{"formula": "HfRhPtPd", "sg": "Pmmm", "xc": "LDA", "density of states within about 0.2 eV of the Fermi level [states/eV per atom]": 0.758, "mean Fermi velocity [10⁵ m/s]": 3.309}